{"formula": "ordered Ta0.6Nb0.4C", "sg": "Immm, no. 71", "xc": "LDA", "remark": "doubtful: it includes the strain energy of another functional's geometry", "formation energy [eV per atom]": -0.7}
{"formula": "Fr2Ni3S4", "sg": "Fmmm", "case": "(110) surface, 7.6 Å film", "xc": "HSE06", "largest spin moment on one atom [μB]": 0.805}
{"formula": "Sc2Ga2Al", "sg": "P4/mbm, no. 127", "case": "neutral V_Al, 30-atom simulation cell, with respect to the elemental phases", "xc": "HSE06", "remark": "doubtful: it includes the strain energy of another functional's geometry", "formation energy [eV]": 2.1}
{"formula": "ordered Mo0.75W0.25Pt", "sg": "Fmm2, no. 42", "xc": "AM05", "remark": "doubtful: it includes the strain energy of another functional's geometry", "energy of mixing from MoPt and WPt in the Pmma structure [meV/atom]": -2.754}
{"formula": "SrMgPdSi2", "sg": "I-4m2, no. 119", "xc": "r2SCAN", "formation energy [eV per atom]": -0.6}
{"formula": "LaMnAl11", "sg": "P-1", "case": "Hg substituting for Al (next to 10 Al), 1 in 22", "xc": "optB88-vdW", "remark": "doubtful: it includes the strain energy of another functional's geometry", "substitution energy [eV]": 0.6}
{"formula": "La3Pd2CuAl3", "sg": "P31m", "case": "Zr substituting for La, 1 in 9", "xc": "SevenNet-0 (machine-learned potential)", "substitution energy [eV]": 0.4}
{"formula": "AsSeCl", "sg": "C2/m", "case": "sheet, 3 layers", "xc": "r2SCAN", "electron affinity [eV]": 4.8}
{"formula": "BaIrP", "sg": "Cmce, no. 64", "xc": "PBEsol", "volume [Å³ per atom]": 24}
{"formula": "BaMgS2", "sg": "Pnma, no. 62", "case": "(100)-oriented surface, 3.6 Å slab", "xc": "HSE06", "electron affinity [eV]": 2.1}
{"formula": "ordered ZnS0.2Te0.8", "sg": "Imm2, no. 44", "xc": "MACE-MPA-0 (machine-learned potential)", "lowest optical phonon at the zone centre (negative if imaginary) [cm⁻¹]": 42.00}
{"formula": "Ir8AgPtCu2", "sg": "Imm2", "xc": "r²SCAN+SOC", "volume [Å³ per atom]": 14}
{"formula": "CoNi3Cu2", "case": "film with its surfaces parallel to the (0001) planes, approximately 12 Å thick, with Pt on the outermost Ni sites", "xc": "HSE06", "remark": "doubtful: the run may have ended in a false, metastable or unconverged electronic or spin state", "work function [eV]": 5.4}
{"formula": "SmTlS2", "sg": "R-3m, no. 166", "xc": "r2SCAN", "net magnetic moment [μB per atom]": 1.3}
{"formula": "V7Pt", "sg": "Im-3m, no. 229", "case": "Al_Pt, 1 out of 4", "xc": "PBEsol", "density of states within about 0.4 eV of the Fermi level [states/eV per atom]": 1.196}
{"formula": "SnGe4S3Te2", "sg": "I4mm", "xc": "PBEsol", "volume [Å³ per atom]": 24}
{"formula": "CaZnSi", "sg": "P63/mmc, no. 194", "xc": "r2SCAN", "density of states within about 0.2 eV of the Fermi level [states/eV per atom]": 0.202}
{"formula": "CuHgSI", "sg": "Pna21, no. 33", "case": "(010)-oriented surface, 12.5 Å slab", "xc": "r2SCAN", "calculated smallest direct gap [eV]": 1.179}
{"formula": "Heusler NbCo2Ga", "case": "Sn_Ga, 1 out of 8", "xc": "PBEsol", "density of states within about 0.4 eV of the Fermi level [states/eV per atom]": 0.551, "spin polarisation near the Fermi level [%]": -11.21, "net spin moment of the cell [μB]": 16.87, "largest spin moment on one atom [μB]": 1.061}
{"formula": "La4As2SbBi", "sg": "P2/m", "case": "neutral H interstitial, 32-atom cell", "xc": "HSE06", "remark": "doubtful: the average over energy may be far from the value at the Fermi level itself, and can even change the other way", "density of states within about 0.4 eV of the Fermi level [states/eV per atom]": 0.254}
{"formula": "TiTaAl2C4", "sg": "C2/m, no. 12", "xc": "r2SCAN", "formation energy [eV per atom]": -0.3}
{"formula": "K2ZnSi2O6", "sg": "C2221, no. 20", "case": "N_O (site 1 of 4), 1 out of 24", "xc": "WC", "net spin moment of the cell [μB]": 1, "largest spin moment on one atom [μB]": 0.706}
{"formula": "CuGaSi2O6", "sg": "R3, no. 146", "xc": "HSE06", "calculated gap between filled and empty levels [eV]": 2.432}
{"formula": "Ba2CoPtO6", "sg": "Fm-3m, no. 225", "case": "Zn_Co, 1 out of 4", "xc": "PBEsol", "remark": "not the ground state", "substitution energy [eV]": -0.6}